DFT results

S4 V3 (C2/m) by PBEsol+SOC => computed electronic band gap 0.00 eV
BeSnSb2 (I-42d), (110) surface, 10.7 Å film by HSE06 => computed electronic band gap 0.45 eV
SiC (R3m), sheet, 2 layers by r2SCAN+rVV10 => computed electronic band gap 2.35 eV [expt.: bulk SiC (3C): band gap 2.3 eV (indirect; same value listed for 0 K and room temperature)]
Cr1 Mn1 V3 (Cmcm) by HSE06 => computed electronic band gap 0.00 eV
Ba1 Cu2 Ga1 S4 (100) (I-42m), film thickness 12.7 Å by HSE06 => computed electronic band gap 0.00 eV
Re1 S4 W1 (Cm), two-dimensional (2D) nanosheet, 1L nanosheet by rev-vdW-DF2 => computed electronic band gap 0.00 eV
Al4 Cu1 Pt1 (100) (C2/m), film thickness 13.4 Å by HSE06 => computed electronic band gap 0.00 eV
Ba2 Si1 Te4 (Ama2) by HSE06 => computed electronic band gap 2.07 eV
Ag1 Au1 La1 Pd1 (11-20) (R3m), film thickness 6.9 Å by r2SCAN+SOC => computed electronic band gap 0.00 eV
Ir1 Mn1 Ti4 (P4/mmm) by HSE03 => computed electronic band gap 0.00 eV
ordered HfSe0.5Te1.5 (Pm), two-dimensional (2D) nanosheet, 2-layer slab by HISS (remark: doubtful) => computed electronic band gap 0.48 eV
Si1 Ti1 (100) (Cmmm), film thickness 5.4 Å by HSE06 => computed electronic band gap 0.00 eV [expt.: bulk Si1 Ti1 (Pnma): band gap 0 eV (metallic, no gap)]
Ba6Sr8Ca (R-3), (10-11) surface, 8.6 Å film by sX-LDA => computed electronic band gap 0.00 eV
Ag1 Pd1 Sr2 (P21/m) by HISS => computed electronic band gap 0.00 eV
2H-Au by BEEF-vdW => computed electronic band gap 0.00 eV [expt.: Au (Fm-3m): band gap 0 eV (a metal, no gap)]
Cu1 Pd2 Ta1 (110) (P4/mmm), film thickness 8.0 Å by PBEsol => computed electronic band gap 0.00 eV